First-principles data

Pb₂FePaO₈ (No. 65) | r2SCAN shifted to the HSE06 gap | theoretical absorption threshold measured from the band-gap energy 0.52 eV | threshold energy for direct absorption of 10 per micrometer 3.10 eV | α_direct at λ = 589 nm 0.00 per μm | ideal solar cell efficiency η (thickness L = 0.5 μm, direct absorption) 7.5 %
Rb₂Ni₂USe₄ (No. 2) | r2SCAN+rVV10 | DOS at E_F with SOC 0.31 per eV per atom
TaNbSi (No. 69) | r²SCAN | unscreened plasma energy of the conduction electrons 3.41 eV | lowest of the three principal unscreened plasma energies 3.00 eV | lowest plasmon energy 20.81 eV | fraction of incident sunlight absorbed by an opaque specimen 44 % | visible light transmittance of a 10 nm film 18 % | spectral extent of optical hyperbolicity 0.00 eV
CsZnGaAs₂ (No. 12) | r2SCAN+rVV10 | electric field gradient V_zz at Cs 9.47 ×10²¹ V/m² | EFG asymmetry (Cs) 0.38 | Cs quadrupolar coupling constant C_Q (absolute value) 0.785 MHz | position of the highest-frequency peak in the cesium NQR spectrum 0.166 MHz | electric field gradient V_zz at Zn 4.32 ×10²¹ V/m² | EFG asymmetry (Zn) 0.40